amorphous SiO₂ bearing 4.1 OH groups per square nanometer, F atom (in F5W; bonded to W; one of 5 alike) of reacted WF6 (split into F5W (on O) and F (on Si)), coverage 0.69 per nm² by PBEsol ΔSCF on r2SCAN+rVV10 geometries (remark: not checked against measurements; one small patch, and a learned potential made the glass; the surface is metastable, as it has a lower form; other products may be lower; less sure, as electrons probably drifted into a level that the hole pulls down) => F 1s BE shift (reference: F attached to W in WF₆ vapor) -1.29 eV
bare α-Al₂O₃ (0001) substrate, F atom (bonded to C, and to Al of the surface; one of 2 alike) of intact adsorbed hexafluoroacetylacetone (enol), coverage 0.73 per nm² by r2SCAN ΔSCF on r2SCAN+rVV10 geometries (remark: not checked against measurements; at best metastable, as a reacted form is lower; a bond of the surface opens) => chemical shift ΔEb of the F 1s photoelectron line against C-bonded F (1.35 Å from its heavy-atom neighbour) in hexafluoroacetylacetone vapour -0.64 eV, initial-state part of the F 1s shift (relative to F bonded to C in gaseous Hhfac, 1.35 Å from its heavy neighbour) 0.85 eV, final-state (screening) part of the F 1s shift (relative to F bonded to C in gaseous Hhfac, 1.35 Å from its heavy neighbour) -1.49 eV
amorphous HfO2 with 6.7 OH per nm², F atom (bonded to Hf, and to Hf of the surface; one of 3 alike) of intact adsorbed HfF4, coverage 0.84 per nm² by PBEsol ΔSCF on r2SCAN+rVV10 geometries (remark: not checked against measurements; one small patch, and a learned potential made the glass) => F 1s BE shift (reference: F attached to Hf in HfF₄ vapor) -3.30 eV
bare Ru(0001), F atom (in F4W; bonded to W, and to Ru of the surface; one of 2 alike) of the adsorbed product of the step WF5* → WF4* + F* (earlier: WF6 dissociates at its bond to F), coverage 0.99 per nm² by RPBE ΔSCF on r2SCAN+rVV10 geometries (remark: not checked against measurements; the product may have lower forms) => F 1s XPS chemical shift referenced to F bonded to W in the free WF₆ molecule after addition of the adsorbate-free surface's work function -3.68 eV
bare RuAl(110), F atom (bonded to Mo) of intact adsorbed MoF6, coverage 1.00 per nm² by RPBE ΔSCF on r2SCAN+rVV10 geometries (remark: not checked against measurements; partly dissociated, with a bond stretched by over 18%; at best metastable, as a reacted form is lower) => F 1s XPS chemical shift referenced to F bonded to Mo in the free MoF₆ molecule after addition of the adsorbate-free surface's work function -5.16 eV
bare C54-TiSi2(001), F atom (bonded to H, and to Ti of the surface) of intact adsorbed HF, coverage 0.64 per nm² by PBEsol ΔSCF on r2SCAN+rVV10 geometries (remark: not checked against measurements; the thin slab distorts; the surface is metastable, as it has a lower form) => F 1s XPS chemical shift referenced to F bonded to H in the free HF molecule after addition of the adsorbate-free surface's work function -3.79 eV
diamond cubic Si (Fd-3m), Se on Si's site next to interstitial F, charge +1, atom: F with 1 Si at 1.62 Å, part of the defect by r2SCAN ΔSCF (remark: such values missed their lab check, which had only other elements; one k-point can split like atoms by about 0.3 eV) => F 1s XPS chemical shift vs. interstitial F (q = +1) -2.09 eV, initial-state component of the F 1s XPS chemical shift, referenced to the fluorine interstitial in the +1 charge state -2.26 eV, core-hole screening contribution to the F 1s binding-energy shift with respect to the fluorine interstitial with charge +1 0.17 eV
wurtzite gallium nitride (P6₃mc, hexagonal), F–P defect pair (F_N–P_N), charge +2, atom: F with 4 Ga at 2.17 to 2.24 Å, part of the defect by PBEsol ΔSCF on r2SCAN geometries (remark: such values missed their lab check, which had only other elements) => F 1s core-level binding energy shift relative to substitutional F on the N site in charge state +2 -0.11 eV
amorphous InGaZnO₄ bearing 6.9 OH groups per square nanometer, F atom (bonded to Si; F-Si 1.66 Å) of intact adsorbed SiF4, coverage 0.86 per nm² by PBEsol ΔSCF on r2SCAN+rVV10 geometries (remark: not checked against measurements; one small patch, and a learned potential made the glass; the surface is metastable, as it has a lower form; a bond of the surface opens) => F 1s BE shift (reference: F attached to Si in SiF₄ vapor) -3.18 eV
zinc-blende SiGe, F–O defect pair (Fᵢ–Oᵢ), an ordered alloy, charge +1, atom: F with 1 Si at 1.67 Å and 1 Ge at 2.11 Å, part of the defect by PBEsol ΔSCF on r2SCAN geometries (remark: such values missed their lab check, which had only other elements; one k-point can split like atoms by about 0.3 eV) => F 1s XPS chemical shift vs. interstitial F (q = -1) 2.93 eV
amorphous Si3N4 with 4.3 NH2 and 4.3 NH per nm², F atom (bonded to Hf; accepting an H bond from N; F-Hf 1.98 Å; one of 3 alike) of intact adsorbed HfF4, coverage 0.86 per nm² by PBEsol ΔSCF on r2SCAN+rVV10 geometries (remark: not checked against measurements; one small patch, and a learned potential made the glass; the surface is metastable, as it has a lower form) => F 1s BE shift (reference: F attached to Hf in HfF₄ vapor) -4.22 eV
bare AlN(10-10), F atom (in F3Si; bonded to Si, and to Al of the surface) of reacted SiF4 (split into F3Si (on Al and N) and F (on Al)), coverage 1.08 per nm² by r2SCAN ΔSCF on r2SCAN+rVV10 geometries (remark: not checked against measurements; other products may be lower) => F 1s BE shift (reference: F attached to Si in SiF₄ vapor) -1.60 eV, F 1s XPS shift due to initial-state effects, relative to Si-bound F in SiF₄ vapor 0.53 eV, final-state relaxation contribution to the F 1s chemical shift from fluorine bonded to silicon in the free SiF₄ molecule -2.13 eV
clean TiN(100), F atom (bonded to W, and to Ti of the surface; one of 4 alike) of intact adsorbed WF6, coverage 0.86 per nm² by r2SCAN ΔSCF on r2SCAN+rVV10 geometries (remark: not checked against measurements) => F 1s XPS chemical shift referenced to F bonded to W in the free WF₆ molecule after addition of the adsorbate-free surface's work function -5.93 eV, initial-state component of the F 1s binding energy shift with respect to F bound to W in gaseous WF₆, vacuum-referenced by adding the adsorbate-free surface's work function -3.28 eV, F 1s final-state shift (screening part only) vs. W-bonded F in WF₆(g), after adding the adsorbate-free surface work function -2.65 eV
baddeleyite (zirconia), F–F defect pair (F_O–Fᵢ), charge 0, on the O site with 3 Zr at 2.05 to 2.16 Å, atom: F with 3 Zr at 2.20 to 2.35 Å, 1 F at 2.24 Å and 5 O at 2.39 to 2.63 Å, part of the defect by HSE06 ΔSCF on r2SCAN geometries (remark: such values missed their lab check, which had only other elements) => F 1s core-level binding energy shift relative to substitutional F on the O site in charge state +1 -1.06 eV
α-calcium fluoride, Ca vacancy, charge -2, atom: F with 3 Ca at 2.25 Å, 2.6 Å from the defect by r2SCAN ΔSCF (remark: such values missed their lab check, which had only other elements) => F 1s XPS chemical shift relative to the defect-free host -1.63 eV, F 1s BE shift due to initial-state effects, relative to the perfect lattice -1.67 eV, final-state term of the F 1s CLS (referenced to the defect-free bulk) 0.04 eV
Ir(111) with one fcc-bound O atom per four top-layer Ir atoms (2×2 periodicity), F atom (in C4F5; bonded to C; F-C 1.37 Å; one of 4 alike) of reacted hexafluorobutadiene (split into F (on Ir) and C4F5 (on Ir and O)), coverage 0.98 per nm² by PBEsol ΔSCF on r2SCAN+rVV10 geometries (remark: not checked against measurements; other products may be lower) => F 1s BE shift (adsorbate-free surface's work function added, ref. C-bound F in C₄F₆ gas, 1.35 Å from its non-H neighbor) -2.72 eV